revPBE+D3(BJ) gives the point defect Se_I (3-fold site) in orthorhombic barium iodide in Pnma (x_Se = 12.5%) a cell spin magnetic moment of 1 μB and a maximum spin magnetic moment on a single atom of 0.816 μB.
r²SCAN+rVV10 predicts that N substituting for O (3-fold site) in ZrO2 in Pca21 (1 in 16) has a cell spin magnetic moment of 1 μB and a maximum spin magnetic moment on a single atom of 0.647 μB.
r²SCAN+D3(BJ) gives the point defect Cd_Al (site 3 of 3) in monoclinic ordered Al₁.₅Ga₀.₅O₃ in Cm (1-in-12 replacement) a cell spin magnetic moment of 1 μB and a maximum spin magnetic moment on a single atom of 0.379 μB.
PBE gives F substituting for O (next to 4 Be) in Be3CuO4 in Amm2 (1 in 16) a cell spin magnetic moment of 2.995 μB and a maximum spin magnetic moment on a single atom of 0.480 μB.